SrGaAlS4 (space group P4/nbm), on the lattice of SrGaAlSe4 / HSE06 / computed band gap: 3.5 eV